Calculated properties

Crystal; System; Theory; Remark; Result
the reaction Ru(C6H6)(chd)* + O* → Ru(C6H6)* + cyclo[CH(O)CH2CH2CHCHCH]* on Ru(10-15); chd: 1,3-cyclohexadiene; harmonic transition-state theory on optB88-vdW//rev-vdW-DF2; "the same calculation in rev-vdW-DF2 missed its lab check on barriers; only an estimate, as no saddle converged"; "log10 of the forward rate constant in s⁻¹ (200 °C, per site at unit coverages) -5.6; log10 of the forward rate constant in s⁻¹ (300 °C, per site at unit coverages) -2.2; log10 of the forward rate constant in s⁻¹ (400 °C, per site at unit coverages) 0.2; log10 of the backward rate constant in s⁻¹ (300 °C, per site at unit coverages) -9.7"
HCOOH* → HCO* + OH* on Mo(110) precovered with 10.7 O atoms/nm²; cell cross-section 1.12 nm^2; harmonic transition-state theory on optB88-vdW//rev-vdW-DF2; "the same calculation in rev-vdW-DF2 missed its lab check on clean surfaces' barriers; the layer rearranges into a lower form than its reference; the layer has a lower arrangement that the search missed; the barrier may be far too high, as the path may not begin at the reactant's lowest pose; counts from the reactant's rearranged layer; the top may be too high, as its layer is in a higher form than the reactant's"; "log10 of the forward rate constant in s⁻¹ (200 °C) 3.7; log10 of the forward rate constant in s⁻¹ (300 °C) 5.2; log10 of the forward rate constant in s⁻¹ (400 °C) 6.3"